Simulation summary

Formula; Space group; System; Theory; Remark; Result; experimental value
ordered CuIn0.25Ga0.75O2; P-3m1; shear strain of +1.5% between the [11-20] and [0001] directions; PBEsol; -; "⟨dNN⟩ 1.886 Å; minimum distance from O to its nearest neighbors 1.830 Å; first-shell O bond distance (max.) 2.018 Å"; -
MnO6Sr2Ti; P4/mmm; pressurized to 8 GPa; PBE; "not the ground state; doubtful"; "density of states within about 0.2 eV of the Fermi energy 0.087 states/eV per atom; spin polarisation near the Fermi level 88.26 %"; -
Co2IrSi6; Immm; -; PET-OMat-S (machine-learned potential); -; lowest zone-centre optic mode frequency (negative when imaginary) 109.2 cm⁻¹; -
CoPd2Rh; C2/m; -; SevenNet-l3i5 (machine-learned potential); -; lowest zone-centre optic mode frequency (negative when imaginary) 95.58 cm⁻¹; -
Pt; Fm-3m; -; PBEsol; -; elastic modulus C44 76.56 GPa; C44 = 76.5 GPa (fcc)
S2SeZn3; Cm; -; SCAN; -; direction-averaged hole mass mh (harmonic mean) 0.432 m_e; -
Co3Pd2Ni3; Pm; +2% biaxial strain in the (001) plane; PBE+D2; -; theoretical bandgap energy 0.00 eV; -
Ge2O8SiW; Cmm2; -; revPBE; doubtful: it includes the strain energy of another functional's geometry; ΔHf -1.61 eV/atom; -